Calculated properties

Compound, Space group, System, Method, Computed bandgap energy [eV]
BaAl2PbO6, R32, -, PBE+D3, 0.00
rhombohedral MgInAlO4, R3m, uniaxial [1-100] strain of -1%, HSE06+D4, 4.08